ωB97X-D3(BJ) run on insertion reaction MoO2Cl2 + SiHCl → MoO2(SiHCl2)Cl in the gas phase (remark: a species has a lower, rearranged form) finished: Hirshfeld charge of the molybdenum atom in the product = 0.77 e, Hirshfeld charge of the silicon atom in the product = 0.22 e